cubic Sr<sub>3</sub>LuBi<sub>3</sub> (P2<sub>1</sub>3) by HSE06 => calculated E<sub>g</sub>^dir 0.96 eV
rhombohedral Pb<sub>3</sub>Mo<sub>2</sub>O<sub>9</sub> (R-3m) by r²SCANh => calculated E<sub>g</sub>^dir 3.04 eV, calculated E<sub>g</sub> (with SOC) 2.89 eV, theoretical density 8.79 g/cm3, decomposition energy (negative if stable) 125 meV atom⁻¹